Calculated properties

1. SiH3(NEt2) adsorbed on bare Cu(111), not dissociated, surface concentration 1.14E14 cm-2: vdW-DF2 (remark: the same calculation in r2SCAN+rVV10 missed its lab check) adsorption energy (negative if bound) -0.49 eV
2. hydroxylated α-Al2O3(0001) with 15.3 × 10¹⁴ bridging OH cm⁻² and 2.9 × 10¹⁴ adsorbed HCl cm⁻², 1.37 nm^2 surface supercell: r2SCAN+rVV10 (remark: from a provisional projection) mean ICOHP of the intact back bonds to Al before the modification (surface O bonded to 1 H of the added atoms) -5.18 eV, mean ICOHP of the intact back bonds to Al after the modification (surface O bonded to 1 H of the added atoms) -3.97 eV
3. polar orthorhombic (Pca21) HfO2 with Ce on 6.25% of the cation sites, (001) film at +2% biaxial strain, one quasi-random Hf30Ce2O64 cell, uniform polarization reversal with the polar and spacer layers swapping roles: LDA (remark: not checked against measurements) switching barrier 24.8 meV per formula unit, energy of the reversed state relative to the start, with the dopants left in place 0.0 meV per formula unit, spontaneous polarization (half the charge switched along c) 48.1 μC/cm²
4. gaseous Nb(OEt)2⁻, triplet, anion of: diethoxoniobium: PBE0-D3(BJ)//ωB97X-D3(BJ) (remark: the singlet is spin-contaminated, so the true gap is probably about twice this) electronic energy of the singlet relative to the triplet 0.26 eV